Computed values

[r2SCAN+SOC] In₄Au₃Sb₂(010) surface (space group #71), 9.4-Å-thick slab (remark: doubtful: it includes the strain energy of another functional's geometry): surface energy per unit area = 0.45 J/m2
[r²SCAN] Cu₃Ag₇(110) surface (space group #123), 8.1-Å-thick slab: surface energy per unit area = 1.15 J/m2